First-principles data

At the transition-state theory on rev-vdW-DF2//r2SCAN+rVV10 (no better than guessing on published processes) level, the initial uptake of MoCl5 after the inhibitor pinacolborane (100 Pa; a full layer wherever it stays) on pair of bare Mo(110) and, as its reference, amorphous SiO$_{2}$ with 4.1 OH/nm² (at 10 Pa precursor) (remark: this method missed its lab check on sticking probabilities; first steps on ideal surfaces, not a film's selectivity; one patch of a glass that a learned potential made; the limits are for a further step that takes 1 s or no time; the slab has a lower form; this approach missed its lab check on selectivity; uptake on Mo(110) is rough; uptake on SiO2 is rough) shows a lower bound on the uptake rate on Mo(110) relative to that on SiO$_{2}$ at 250 °C, as log10 of -3.6, a lower bound on the uptake rate on Mo(110) relative to that on SiO$_{2}$ at 550 °C, as log10 of -5.1, an upper bound on log10 of the uptake-rate ratio, Mo(110) to SiO$_{2}$, at 250 °C of 2.0 and an upper bound on log10 of the uptake-rate ratio, Mo(110) to SiO$_{2}$, at 550 °C of -2.5.

According to ωB97M-V//ωB97X-D3(BJ), the gas-phase electron-impact dissociative ionization Sn(OH)$_{3}$ + e⁻ → OH⁺ + Sn(OH)$_{2}$ + 2e⁻ (remark: not checked against measurements) has a thermodynamic energy threshold E$_{thr}$ at 0 K of 14.74 eV.

According to r2SCAN+rVV10//rev-vdW-DF2, CH$_{3}$CH(CH$_{3}$)O adlayer on the N/Ti-terminated TiN(100) surface (periodic surface cell of 1.07 square nanometres) (remark: not checked against measurements; the surface itself rearranges; at best metastable in rev-vdW-DF2; a forced packing, past saturation) has an E$_{f}$/adsorbate (mean) at 8.4 per nm², gas references CH$_{4}$, H$_{2}$O and H$_{2}$ of 3.67 eV.

According to transition-state theory on rev-vdW-DF2//r2SCAN+rVV10, the reaction Mo(PhEt)2 → Mo(PhEt)* + PhEt* (Mo(PhEt)2 = bis(ethylbenzene)molybdenum) on pristine Pt(111) (1.07 nm² slab cell, gas phase at 10 Pa) (remark: this method missed its lab check on sticking probabilities; crowded by its periodic images; from a constrained structure, not a true saddle; its electronic state is in doubt; the adsorbed molecule has a nearly broken bond; with estimated vibrations) has an Arrhenius activation energy of the reaction from the adsorbed state at 250 °C of 0.79 eV and a log10 of the first-order rate constant for reaction of the adsorbed species, in s⁻¹, at 250 °C of 7.8.

According to LAK on r2SCAN geometries, an O atom (bonded to 2 In, 1 Ga and 1 Zn; 3.77 Å from the defect) at interstitial H (charge +1; as a hydroxyl; nearest metals In at 2.7 Å, Ga at 2.9 Å, In at 2.9 Å, Ga at 3.2 Å and Ga at 3.3 Å) in amorphous InGaZnO_x (In/Ga/Zn molar ratio 1/2/1) (remark: such values missed their lab check; a learned potential made the glass; includes a lasting rearrangement of the glass) has a ¹⁷O NMR quadrupolar coupling parameter C_Q of -0.72 MHz.

According to harmonic transition-state theory on RPBE//rev-vdW-DF2, the reaction CH3NCH* → CH3NC* + H* on Si-terminated C49-TiSi2(021) (axes a < c < b) has a lg(k$_{fwd}$/s⁻¹) at 200 °C of 3.8, a lg(k$_{fwd}$/s⁻¹) at 300 °C of 5.3, a lg(k$_{fwd}$/s⁻¹) at 400 °C of 6.4 and a log10 of the site-normalized backward rate constant in s⁻¹ at unit coverages, 300 °C of 9.3.

According to r2SCAN on HSE06 geometries, the Ga$_{\mathrm{Si}}$–H$_{\mathrm{i}}$ pair in α-quartz silica (charge -1, spin 1/2, about C1 symmetry, nucleus: Si with 4 O at 1.57 to 1.63 Å, 3.23 Å from the atom with the most spin) (remark: this charge is never the stable one) has an atomic spin population (Voronoi partitioning) of 0.006 electrons.

According to LAK ΔSCF on r2SCAN geometries, an O atom (neighbours In at 2.09 Å (which has 5 O), In at 2.13 Å (6 O), In at 2.27 Å (6 O), Zn at 2.30 Å (5 O)) in amorphous In-Zn oxide (In:Zn = 1:2) (defect-free, quenched sample 2) (remark: not checked against measurements; a learned potential made the glass) has a XPS chemical shift ΔE$_{b}$ of the O 1s level relative to its mean in the defect-free film of -0.02 eV.

At the B2GP-PLYP-D3(BJ)//ωB97X-D3(BJ) level, the reaction CFClBr(g) + e⁻ → CFCl⁻(g) + Br(g) (remark: not checked against measurements) shows a thermodynamic energy threshold E$_{thr}$ at 0 K of 0.81 eV.

According to r2SCAN, the 180° domain wall on (010) in polar orthorhombic (Pca21) HfO2 (with the tetragonal pattern reversed and the polar layers in register, which is locally Pbca, strained across the polar axis by -1.5% along a and 0% along b) (remark: not checked against measurements) has a domain wall energy of -41.9 mJ/m², a wall-migration energy barrier for a single step of the entire wall, with O moving across the cation plane of 250.5 mJ/m² and a polarization change across the domain wall, with oxygen crossing the cation plane of 137.1 μC/cm².

At the r2SCAN level, a Zn atom (bonded to 4 O at 1.94 to 2.14 Å) in amorphous Ga-Zn-O with Ga:Zn = 1:2 (defect-free, melt-quenched sample 2) (remark: such values missed their lab check; a learned potential made the glass) shows an electric quadrupole interaction constant C_Q(⁶⁷Zn) of 25.6 MHz and an asymmetry parameter η of the electric field gradient tensor of 0.34.

According to HSE06 on r2SCAN geometries, a Ga atom (bonded to 5 O; 3.99 Å from the defect) at interstitial H (charge +1; as a hydroxyl; nearest metals Ga at 2.4 Å, In at 2.6 Å, Zn at 3.2 Å, Zn at 3.4 Å and Ga at 3.8 Å) in amorphous InGaZnO4 of low density (5.24 g/cm³) (remark: such values missed their lab check; a learned potential made the glass; the structure isn't a minimum in HSE06) has a quadrupole interaction constant C_Q of the ⁷¹Ga nucleus of -28.1 MHz.

According to binary-encounter-Bethe (BEB) theory on Hartree-Fock orbitals with an ωB97M-V threshold, gaseous SnMe(CF3) (name: methyl(trifluoromethyl)tin) (remark: not checked against measurements) has a total cross section for ionization by electron impact at 70 eV of 10.6 Å², a total cross section for ionization by electron impact at 100 eV of 10.6 Å², a total cross section for ionization by electron impact at 200 eV of 8.92 Å², a total cross section for ionization by electron impact at 500 eV of 5.52 Å² and a total cross section for ionization by electron impact at 1000 eV of 3.43 Å².

According to r2SCAN+rVV10, a neutral Ga atom on In's site in clean InN(0001) with a 2×2 In-adatom reconstruction (1.30 nm² simulation cell) has a mean length of the Ga atom's bonds to the host (in the top atomic layer (a site that bears an adatom)) of 1.90 Å and a mean length of the Ga atom's bonds to the host (in the fifth atomic layer) of 1.98 Å.

At the rev-vdW-DF2 level, an ordered monolayer of the sulfonic acid C8H18O3S (R-SO3H → RSO3* + ½ H2, R = octyl) on clean tungsten (110) surface (3.54 molecules/nm², 1 per cell) (remark: this kind of calculation missed its lab check) shows a height of the monolayer's topmost atom above that of the uncoated surface, excluding hydrogen atoms of 9.8 Å.

According to r2SCAN, an O atom (bonded to 4 In; 2.63 Å from the defect) at an O vacancy (charge +2; the missing O was bonded to 3 In; nearest metals In at 2.2 Å, In at 2.2 Å, In at 2.8 Å, In at 3.3 Å and In at 3.6 Å) in amorphous In-Zn-O with In:Zn = 2:1 (remark: not checked against measurements; a learned potential made the glass; includes a lasting rearrangement of the glass; without the cell's charged background, about 0.2 eV higher per unit of positive charge; with the core hole its sign may differ) has an initial-state O 1s core-level binding energy shift relative to the O average in the defect-free film of 0.95 eV and a defect-induced initial-state shift in the O 1s binding energy of the same atom of 0.26 eV.